First-principles data

Crystal, Space group, Case, Theory, Result
Ti3TaO, Pm-3m, "partner: Mg(0001), face: (1 1 1)", r2SCAN, "W_adh with Mg(0001) (DFT, r²SCAN) 2.49 J/m²"
RbC9, P6/mmm, partner: Mg(0001), r2SCAN, "W_adh with Mg(0001) (DFT, r²SCAN) 0.18 J/m²; adhesion-to-cohesion ratio for contact with magnesium (0001) at the r²SCAN level 0.15; interfacial energy with Mg(0001) (r2SCAN) 0.57 J/m²"
Gd3ZrO, Pm-3m, -, r2SCAN, "W_adh with Mg(0001) (DFT, r²SCAN) 1.58 J/m²; adhesion-to-cohesion ratio for contact with magnesium (0001) at the r²SCAN level 1.29"
YMgIr, P-62m, partner: Mg(0001), r2SCAN, "W_adh with Mg(0001) (DFT, r²SCAN) 1.64 J/m²; adhesion-to-cohesion ratio for contact with magnesium (0001) at the r²SCAN level 1.34"